Computed values

Formula	Symmetry	System	Functional	Remark	Result
aqueous reaction H3PO4 + In(OH)2(NHInCl2(H2O))(H2O) → P(O)(OH)2(OInCl2(H2O)) + In(OH)2(NH2)(H2O)	-	undissociated molecules at 1 mol/L in pure water, no explicit solvent	ωB97M-V/C-PCM//B3LYP-D4	checked against only a few measurements	Gibbs free energy change for the reaction at 25 °C -28.6 kJ/mol
amorphous In-Ga-Zn oxide (In:Ga:Zn = 1:3:6)	-	O atom (bonded to 2 Ga and 2 Zn; 2.99 Å from the defect) at an O vacancy holding one H (charge -1; as H on metal; the missing O was bonded to 2 Ga and 2 Zn; nearest metals Zn at 1.8 Å, Zn at 2.2 Å, Ga at 2.7 Å, Ga at 3.1 Å and Ga at 3.4 Å)	r2SCAN	such values missed their lab check; a learned potential made the glass; it may ionize in a larger cell; metals trap two of the electrons, and in HSE06 such forms are almost never as stable as charge +1	NQCC C_Q for ¹⁷O -2.67 MHz; electric field gradient asymmetry parameter 0.33
uncovered (110) face of tungsten	-	I atom (bonded to Si, and to W of the surface; one of 2 alike) of intact adsorbed SiH2I2, coverage 0.88 per nm²	r2SCAN+rVV10	at best metastable, as a reacted form is lower	iodine–silicon bond length 2.62 Å; interatomic distance of the I-W bond (adsorbate to substrate) 2.98 Å; z − z(top heavy atom of the adsorbate-free surface) 3.1 Å
initially bare α-Al2O3(0001), then modified (O replaced by 2 F: 7.3 per nm²)	-	recoil ejection of AlF from the surface, kick along the outward normal to the group AlF as a whole with ligands that it shared with its neighbours, which has 2 Al-O, 3 Al-F and 1 F-Al bonds to the surface and whose Al lies 1.30 Å below the highest atom, 1.37 nm² cell at 0 K	r2SCAN molecular dynamics	not checked against measurements	estimated outward translational kinetic energy of emitted AlF3 far from the surface, given a recoil of 9.348 eV 0.32 eV; estimated outward translational kinetic energy of emitted AlF3 far from the surface, given a recoil of 10.01 eV 0.85 eV; estimated outward translational kinetic energy of emitted AlF3 far from the surface, given a recoil of 12.92 eV 3.19 eV; estimated outward translational kinetic energy of emitted AlF3 far from the surface, given a recoil of 19.57 eV 7.00 eV
TiAl3	I4/mmm	D022 structure, in tension along [001], other stresses relaxed	RPBE	the same calculation in r2SCAN missed its lab check; in r2SCAN an instability sets in before the peak	ideal tensile strength (first maximum of the true stress) 23.6 GPa
4H-SiC	P63mc	Sc–Ti complex (ScSi–TiSi), 4H polytype, charge 0, spin 1/2, on the quasi-cubic site of Si and the quasi-cubic site of Si, about C1 symmetry, nucleus: Sc with 4 C at 2.08 to 2.17 Å, part of the defect, 2.17 Å from the atom with the most spin	PBEsol on HSE06 geometries	not checked against measurements	eQV_zz/h at the ⁴⁵Sc nucleus -9.24 MHz
non-crystalline In–Ga–Zn oxide with [In]:[Ga]:[Zn] = 5:1:6	-	Ga atom (bonded to 4 O; 3.52 Å from the defect) at an O vacancy holding one H (charge +1; as H on metal; the missing O was bonded to 3 In; nearest metals In at 2.1 Å, In at 2.3 Å, In at 2.5 Å, Zn at 3.4 Å and In at 3.5 Å)	LAK on r2SCAN geometries	such values missed their lab check; a learned potential made the glass	⁷¹Ga quadrupole coupling constant (C_Q) 27.4 MHz
non-crystalline In–Ga–Zn oxide with [In]:[Ga]:[Zn] = 1:1:4	-	O atom (bonded to 1 In, 1 Ga and 1 Zn; 3.29 Å from the defect) at an O vacancy (charge 0; the missing O was bonded to 3 Zn; nearest metals Zn at 1.6 Å, Zn at 1.7 Å, Zn at 2.1 Å, Zn at 3.0 Å and Zn at 3.0 Å)	LAK on r2SCAN geometries	such values missed their lab check; a learned potential made the glass	NQCC C_Q for ¹⁷O 4.23 MHz
alpha-quartz SiO2	-	S–H complex (S_O–H_i), charge 0, spin 1/2, about C1 symmetry, nucleus: S with 2 Si at 2.08 to 2.09 Å and 1 H at 2.21 Å, part of the defect, 2.21 Å from the atom with the most spin	HSE06	this charge is never the stable one	Voronoi spin population of the atom 0.153 electrons; local s-channel spin population (PAW-sphere projection) 0.007 electrons; l = 1 component of the spin population in the atom's PAW sphere 0.093 electrons; integrated d spin density inside the atomic PAW sphere 0.004 electrons
cubic WN	Pm-3m	diffusion of interstitial Zr	optB86b-vdW on r2SCAN geometries	not checked against measurements; a lower path may be missing	migration barrier in all three dimensions 6.32 eV; transition-state solution energy of Zr, highest saddle, vs. elemental bulk Zr 4.82 eV
zinc-blende CdTe	F-43m	Mo on Cd's site, net spin 3 μB at charge +1 and 4 μB at charge 0	r2SCAN	this method missed its lab check	donor level (+/0) above Ev 0.81 eV; donor level (+/0) below Ec 0.36 eV
reaction Ru(Me-amd)2* → Ru(CH3NC(CH3)NCH2)(Me-amd)* + H* on Ru(10-15)	-	Me-amd: N,N'-dimethylacetamidinate	r2SCAN+rVV10//rev-vdW-DF2	this method puts whole depositions too far uphill	reaction energy relative to isolated adsorbed species, without coadsorbate interactions -0.34 eV
MoI4* + Si* → MoI3* + SiI* at the Si-terminated (112) facet of tetragonal MoSi2 with 16.9 Si per nm² already preadsorbed	-	1.24 nm² cell	optB88-vdW//rev-vdW-DF2	the same calculation in rev-vdW-DF2 missed its lab check on clean surfaces' barriers; the layer has a lower arrangement that the search missed; the barrier may be too high, as the path starts above the reactants' lowest state; the surface itself rearranges; the layer rearranges into a lower form than its reference; the clean surface's value is doubtful	difference in gas-referenced transition-state energy between the covered and clean surfaces (covered − clean) 0.21 eV
product complex of the gas-phase protolysis Ni(Me-amd)2 + HCOOH → Ni(Me-amd)(HCOO) + HMe-amd	-	singlet; HMe-amd: N,N'-dimethylacetamidine, Me-amd: N,N'-dimethylacetamidinate	r2SCAN-D4//ωB97X-D3(BJ)	not checked against measurements	enthalpy change from the free reactants at 298 K -126.4 kJ/mol
the aqueous cleavage of the Si-N bond of SiF2-NH in the ring SiF2NH(SiH2NH)2 (a cluster model of silicon nitride) by water (helped by H3PO4)	-	3 further explicit waters, etchant at 1 mol/L, associative path	PBE0-D3(BJ)/SMD//B3LYP-D4	this method missed its lab check; ωB97M-V's Si-N barriers are far below those from measured etch rates	Gibbs free energy barrier at 25 °C (largest rise from the reactants or any preceding minimum) 71.8 kJ/mol; decadic logarithm of the Eyring–Polanyi rate per bond in s⁻¹ at 25 °C with etchant at 1 mol dm⁻³ 0.2
adsorbed Si2Cl6 on the Si-terminated (111) surface of C54-phase TiSi2 at a preadsorbed Si coverage of 8.8 atoms nm⁻²	-	1.36 nm² cell	r2SCAN+rVV10//rev-vdW-DF2	the same calculation in rev-vdW-DF2 missed its lab check on clean surfaces	adsorption energy (negative values indicate binding) -0.54 eV; E_ads − E_ads(clean surface), positive if weaker -0.04 eV
In-Ga-O in the amorphous phase (In:Ga at. ratio 1:2)	-	48 Ga atoms, defect-free, quenched sample 7	r2SCAN	not checked against measurements; a learned potential made the glass	standard deviation of per-atom Ga 1s binding-energy shifts in the initial-state approximation 0.24 eV; lowest initial-state Ga 1s core-level shift (CLS) with respect to the mean binding energy -0.39 eV; most positive initial-state Ga 1s chemical shift from the average binding energy of these gallium atoms 0.51 eV
reaction Pt(CH3)2(CO)2* → Pt(CH3)2(CO)* + CO* on Si-terminated PtSi(011) (axes b < a < c) precovered with 5.7 I per nm²	-	1.58 nm² cell	harmonic transition-state theory on RPBE//rev-vdW-DF2	the surface itself rearranges; the barrier may be too high, as the path starts above the reactants' lowest state; no saddle was found on the path; may be too fast, as any rise to the separated fragments isn't counted; the reactant is unbound in this method, so this means little	log10 k_fwd (s⁻¹) at 200 °C 2.5; log10 k_fwd (s⁻¹) at 300 °C 4.7; log10 k_fwd (s⁻¹) at 400 °C 6.3
bare rutile TiO2(110)	-	ordered monolayer of the carboxylic acid C12H25NO2 (R-COOH → RCOO* + H*, R = 11-aminoundecyl, H* on a surface anion), 3.49 molecules per nm², 2 per cell	rev-vdW-DF2	not checked against measurements; sensitive to the slab's thickness; protons moved, so the layer isn't quite the equation's product	reaction energy per molecule relative to the uncoated surface and gas-phase molecules (negative = favorable) -2.58 eV; areal reaction energy ΔE/A (uncoated surface and gas as reference, ΔE < 0 favorable) -9.0 eV/nm²
cubic zinc-blende AlN with 8.33% of the cations substituted by In and 8.33% by Y	-	stress-free, one quasi-random Al40In4Y4N48 cell	LDA	not checked against measurements	unit-cell parameter a 4.458 Å
Si_C near the nitrided SiO2/4H-SiC(11-20) interface	-	5.3 Å into the 4H-SiC from interface 2, at a site bonded to 4 Si	HSE06	one site in one model; one charge is only metastable; this method missed its lab check	optical transition level for charge +2 → +1 above EV of 4H-SiC 0.15 eV; E(q = +1, geometry of q = +2) − E(q = +1, relaxed geometry) 0.36 eV; optical transition level for charge +1 → +2 above EV of 4H-SiC -0.47 eV; E(q = +2, geometry of q = +1) − E(q = +2, relaxed geometry) 0.26 eV; configuration coordinate displacement ΔQ for the +2/+1 transition 0.9 amu^½ Å
bare Ir(111)	-	ordered monolayer of the phosphonic acid C7H9O3P (R-PO(OH)2 → RPO3H* + ½ H2, R = benzyl), 3.93 molecules per nm², 2 per cell	rev-vdW-DF2	this kind of calculation missed its lab check; such changes were mostly too negative	work function shift relative to the uncoated surface -2.27 eV
HfZrO4	Pc	N interstitial (N_i), net spin 1 μB at charge -2 and 0 μB at charge -3	HSE06	one charge is never the lowest (negative U); the same atoms are lower as another defect; the host also self-traps holes; such barriers missed their lab check, and real ones can be far lower	hole capture barrier from Marcus theory (initial charge state -3) 0.22 eV
isolated Cl adatom on a freestanding 2H-phase WS2 monolayer biaxially stretched by 2%	-	-	HSE06	not checked against measurements	ΔHf(q = 0) vs Cl2 gas 0.79 eV
hydrogen-passivated (2×1) reconstruction of the germanium (001) surface, outside the reaction site	-	reaction SiH2Cl2(g) → SiH2Cl* + Cl* (dissociative adsorption; SiH2Cl goes to the Ge atom and Cl to the B atom) at the two atoms of one dimer (bare Ge and bare B), 2.56 nm² cell	r2SCAN+rVV10	not checked against measurements; its electronic state is in doubt	reaction energy ΔE, separated reactants → product -1.19 eV
cubic Ni	Fm-3m	[010] step on the (100) surface, unreconstructed, one layer high, from the vicinal (301) surface with terraces 5.2 Å wide	RPBE on rescaled PBEsol geometries	the same calculation in r2SCAN+rVV10 missed its lab check	step formation energy E_step per unit cell along the step 312 meV; step line energy 87.9 meV/Å
the reaction Ni(CH2CHCH2)(Cp)* → Ni(CH2CHCH2)* + (Cp)* on Ni-terminated δ-Ni2Si(100) (axes b < a < c) precovered with 4.8 I per nm²	-	1.05 nm² cell	optB88-vdW//rev-vdW-DF2	the same calculation in rev-vdW-DF2 missed its lab check on clean surfaces' barriers; the layer rearranges into a higher form than its reference, and a lower one may exist; it binds differently on the clean surface	difference in gas-referenced transition-state energy between the covered and clean surfaces (covered − clean) 2.89 eV
fluorite ceric oxide	-	Pb substituting for Ce	r2SCAN	-	no. of unpaired electrons for defect charge +3 1; no. of unpaired electrons for defect charge +2 0.0; no. of unpaired electrons for defect charge 0 0.0; no. of unpaired electrons for defect charge -2 0.0; μ_Pb in the PAW sphere at defect charge state q = +3 -0.01 μB
uncovered (0001) face of cobalt	-	surface Co atom (bonded to 9 Co, and to 2 C of the adsorbate; 0.2 Å above the adsorbate-free surface's top heavy atom) beside intact adsorbed Mo(C6H6)2, coverage 1.19 per nm²	PBEsol ΔSCF on r2SCAN+rVV10 geometries	its lab check passed, but had no case like this; partly dissociated, with a bond stretched by over 18%; about the mean of a spin-split line	Co 2p3/2 core-level shift with respect to the substrate line -0.17 eV
polar o-phase (Pca21) Hf0.5Zr0.5O2 (111) film with 6 layers of metal ions and vacuum on both sides	-	polar axis c, Hf and Zr in alternate planes, with 1 × (OH⁻ added on the positive face and H⁺ added on the negative face), doped with 1 La for Hf and 1 interstitial H per 45 Å² cell, dopants in the outermost cation layer at the polarization's negative face	one-shot HSE06 on r2SCAN+rVV10 orbitals and geometries	not checked against measurements; sensitive to the arrangement of H; the k-mesh can miss a band edge	ionization energy I at the face with positive polarization charge 7.35 eV; ionisation potential at the negatively polarised face 5.70 eV; E_vac − E_CBM at the positive polar face 2.39 eV; P− surface electron affinity 0.74 eV; calculated Eg (counting any surface states) 5.0 eV
Mo((CH3)3CN)2(N(CH3)2)2* dissociating to Mo((CH3)3CN)2(CH3NCH2)(N(CH3)2)* + H* on Mo(110) with θ(Si) = 14.3 nm⁻²	-	1.75 nm² cell	harmonic transition-state theory on r2SCAN+rVV10//rev-vdW-DF2	the same calculation in rev-vdW-DF2 missed its lab check on clean surfaces' barriers; an adsorbed state may be short-lived	log10 k_fwd (s⁻¹) at 200 °C -4.1; log10 k_fwd (s⁻¹) at 300 °C -1.1; log10 k_fwd (s⁻¹) at 400 °C 1.0
gas-phase dissociative ionization e⁻ + Hf(OMe)4(NMe3) → Hf(OMe)3(NMe3) + OCH3⁺ (rearranged) + 2 e⁻	-	-	PBE0-D3(BJ)//ωB97X-D3(BJ)	not checked against measurements	thermochemical threshold at 0 K 12.28 eV